* rhombohedral La$_{5}$Cu$_{3}$GaSi$_{4}$BrF (R$\bar{3}$m): r2SCAN+rVV10 ΔH$_{f}$ -1.19 eV per atom
* thortveitite-type Y$_{2}$Si$_{2}$O$_{7}$, (110) facet: r²SCAN ionisation energy 6.51 eV